crystal	space group	method	elastic stiffness c12 [GPa]	observed
hcp Y	P6₃/mmc, no. 194	vdW-DF2	25.7	C12 = 28.5 GPa (single crystal, 300 K)